- monoclinic HfO2 (space group P21/c), C on O's site next to Si on Hf's site, on the O site with 3 Hf neighbours at a mean 2.08 Å, net spin 1 μB at charge +3 and 0 μB at charge +2: HISS (remark: it has rearranged away from the named sites; the host also self-traps holes; such barriers missed their lab check, and real ones can be far lower) classical hole capture barrier at charge +2 from the configuration coordinate diagram 0.51 eV, Marcus barrier for valence-band hole capture by the +2 charge state 0.49 eV
- monoclinic gallium sesquioxide, phosphorus incorporated on the oxygen sublattice, on the O site with 3 Ga neighbours at a mean 1.91 Å, net spin 1 μB at charge +2 and 0 μB at charge +1, in a metastable form at charge +1: DD-r2SCAN (remark: one charge is never the lowest (negative U); such barriers missed their lab check, and real ones can be far lower) classical e⁻ capture barrier (CCD curve crossing, q$_{initial}$ = +2) 0.44 eV, Marcus barrier for electron capture in charge state +2 0.39 eV
- hafnium zirconate (HfZrO$_4$) (space group Pc), tantalum incorporated on the hafnium sublattice, net spin 2 μB at charge -1 and 1 μB at charge -2: r2SCAN meta-GGA (remark: one charge is never the lowest (negative U); from an extrapolated curve; such barriers missed their lab check, and real ones can be far lower) classical e⁻ capture barrier (CCD curve crossing, q$_{initial}$ = -1) 0.55 eV, Marcus barrier for electron capture in charge state -1 0.35 eV
- 4H-carborundum, defect pair of a carbon-on-silicon antisite defect and fluorine incorporated on the carbon sublattice, on the hexagonal site of Si and the quasi-cubic site of C, and after taking an electron on the hexagonal site of C and the hexagonal site of Si, net spin 1 μB at charge -2 and 0 μB at charge -3, in a metastable form at charge -3: HSE06 hybrid DFT (remark: one charge is never the lowest (negative U); such barriers missed their lab check, and real ones can be far lower) classical e⁻ capture barrier (CCD curve crossing, q$_{initial}$ = -2) 0.10 eV, Marcus barrier for electron capture in charge state -2 0.09 eV